Formula	Method	Specific interfacial energy [J/m²]
Sr contact to CdSe(000-1)	r2SCAN	-3.63
Y3Ge5 on GaN(10-10)	r2SCAN	0.43
PdSi contact to Si(111), with segregated B	r2SCAN	1.20
VPd3 on ZnO(10-10)	r2SCAN	0.89
NiBi2 on 6H-SiC(000-1)	r2SCAN	0.94
ZrC contact to GaP(100)	r2SCAN	0.03
YH2 contact to Ge(111)	r2SCAN	0.43
MoSi2 contact to 3C-SiC(110)	r2SCAN	2.30
WSi2 on GaAs(001)	r2SCAN	2.37
Ag3Sn contact to InAlAs2(110)	r2SCAN	0.65
NiAs contact to BeTe(110)	r2SCAN	1.09
NbRh contact to diamond(110)	r2SCAN	3.73
MoNi3 on α-Ga2O3(0001)	r2SCAN	2.12
Y5Si3 contact to Si(100), with segregated B	r2SCAN	0.34
Sc3CoC4 contact to SiGe(110)	r2SCAN	0.33
PdSi contact to Ga2AsSb(001)	r2SCAN	0.58
VAu2 on ZnS(001)	r2SCAN	0.77
GdSi2 contact to Si(100), with segregated Zr	r2SCAN	0.44
LaSn3 contact to AlN(10-10)	r2SCAN	1.27
ZrVSi contact to ZnSe(001)	r2SCAN	-0.39
PdSi on Si(111), with segregated As	r2SCAN	0.92
RuB2 contact to AlN(000-1)	r2SCAN	2.62
Ru2Si on Si(001), with segregated P	r2SCAN	-0.18
V3Pt contact to AlGaAs2(110)	r2SCAN	1.15